Calculated properties

tetragonal K2MgH2F2 (I4/mmm); r2SCAN; hole effective mass mh* in the (001) plane 0.96 mₑ
rhombohedral CaU2O7 (R-3m); r2SCAN; splitting of the top two valence bands 0.14 eV
monoclinic La4TcCl5 (C2/m); r2SCAN+rVV10; lanthanum 5d occupation number per atom 1.8; band center ε_5d − EF of occupied La states -2.77 eV; lanthanum 4f occupation number per atom 0.2; band center ε_4f − EF of occupied La states -2.34 eV; technetium 4d occupation number per atom 6.2; band center ε_4d − EF of occupied Tc states -1.77 eV
monoclinic Pd2Pt8Sb (C2/m); r2SCAN; unscreened Drude plasma frequency ħω_p 3.36 eV; lowest principal unscreened plasma frequency 3.21 eV; plasmonic quality factor −ε1/ε2 at 633 nm 0.57; percentage of solar radiation absorbed by an opaque slab 28 %; daylight transmittance of a 10 nm film 19 %; hyperbolic window width 0.00 eV
orthorhombic RaSi6N8 (Imm2); r2SCAN; electron effective mass 1.20 mₑ
CeIn2WO8 (Cmmm); r2SCAN; average Bader volume of Ce 15.9 Å³; average Bader volume of In 11.8 Å³; average Bader volume of W 8.7 Å³; average Bader volume of O 13.7 Å³
hexagonal Mn2Mo3O8 (P6_3mc); r2SCAN+U; second-order elastic constant C11 322 GPa; second-order elastic constant C12 134 GPa; second-order elastic constant C13 113 GPa; second-order elastic constant C33 228 GPa; second-order elastic constant C44 39.7 GPa
triclinic Ag3Zn3Ga (P-1); r2SCAN; average Bader volume of Ag 18.2 Å³; average Bader volume of Zn 14.2 Å³; average Bader volume of Ga 16.6 Å³
monoclinic TlCuCrCl6 (C2); r2SCAN+U+rVV10 shifted to the HSE06 gap; computed onset energy in excess of the band gap Eg 0.05 eV; photon energy at which the direct absorption coefficient reaches 10 μm⁻¹ 2.42 eV; absorption coefficient at 589 nm from direct transitions 0.00 per μm; photovoltaic efficiency limit of a 0.5 μm film from direct optical transitions 15.1 %
rhombohedral BaAu3 (R-3m); r2SCAN; DOS at EF with SOC 0.28 per eV per atom
LaScMg2Ag4 (R-3m); r2SCAN; Sc–Ag nearest-neighbor distance 2.76 angstrom; Mg–Ag nearest-neighbor distance 2.90 angstrom; La–Ag nearest-neighbor distance 3.18 angstrom
orthorhombic Ca4CoSn8 (Pmm2); r2SCAN; Co–Sn nearest-neighbor distance 2.42 angstrom; Sn–Sn nearest-neighbor distance 2.95 angstrom; Ca–Sn nearest-neighbor distance 3.24 angstrom
monoclinic NaLiTlF5 (C2/c); r2SCAN shifted to the HSE06 gap; photon energy at which the direct absorption coefficient reaches 1 μm⁻¹ 5.75 eV; computed onset energy in excess of the band gap Eg 0.60 eV; photon energy at which the direct absorption coefficient reaches 10 μm⁻¹ 6.13 eV; absorption coefficient at 589 nm from direct transitions 0.00 per μm; photovoltaic efficiency limit of a 0.5 μm film from direct optical transitions 0.0 %
cubic TiCoRhGa (F-43m); r2SCAN; average net Bader charge per Ti atom 1.45 e; average net Bader charge per Co atom -0.36 e; average net Bader charge per Rh atom -1.27 e; average net Bader charge per Ga atom 0.18 e
monoclinic (NH4)3P3O6N3H3·H2O (P2_1); r2SCAN+rVV10; splitting of the top two valence bands 0.00 eV
orthorhombic ErPt2Si (Pnma); r2SCAN; CIELAB lightness L* 76; color coordinate a* -1; CIELAB b* 2; colour coordinate C* (CIELAB) 2